Computed values

gaseous ZnEt(NiPr2), name: (diisopropylamido)(ethyl)zinc by ωB97M-V//ωB97X-D3(BJ) (remark: the ion is at best metastable) -> Zn 4s component of the MO hosting the attached electron after geometry relaxation of the anion 34 %, C 2p component of the MO hosting the attached electron after geometry relaxation of the anion 10 %, C 2s component of the MO hosting the attached electron after geometry relaxation of the anion 6 %, N 2p component of the MO hosting the attached electron after geometry relaxation of the anion 5 %, added-electron orbital character not attributable to occupied free-atom shells (geometry-optimized anion) 40 %, root-mean-square radius of the excess electron's orbital at the optimized anion geometry 2.6 Å
gaseous ZnMe(OtBu), name: (tert-butoxo)(methyl)zinc by ωB97M-V//ωB97X-D3(BJ) (remark: the ion is at best metastable) -> Zn 4s component of the MO hosting the attached electron after geometry relaxation of the anion 44 %, C 2p component of the MO hosting the attached electron after geometry relaxation of the anion 11 %, C 2s component of the MO hosting the attached electron after geometry relaxation of the anion 5 %, added-electron orbital character not attributable to occupied free-atom shells (geometry-optimized anion) 34 %, root-mean-square radius of the excess electron's orbital at the optimized anion geometry 2.5 Å
gaseous ZnCl(OMe), name: chloro(methoxo)zinc by ωB97M-V//ωB97X-D3(BJ) -> Zn 4s component of the MO hosting the attached electron after geometry relaxation of the anion 57 %, Cl 3p component of the MO hosting the attached electron after geometry relaxation of the anion 11 %, O 2p component of the MO hosting the attached electron after geometry relaxation of the anion 6 %, added-electron orbital character not attributable to occupied free-atom shells (geometry-optimized anion) 20 %, root-mean-square radius of the excess electron's orbital at the optimized anion geometry 2.0 Å
gaseous Zn(OiPr), name: isopropoxozinc by ωB97M-V//ωB97X-D3(BJ) -> Zn 4s component of the MO hosting the attached electron after geometry relaxation of the anion 66 %, O 2p component of the MO hosting the attached electron after geometry relaxation of the anion 20 %, added-electron orbital character not attributable to occupied free-atom shells (geometry-optimized anion) 9 %, root-mean-square radius of the excess electron's orbital at the optimized anion geometry 2.1 Å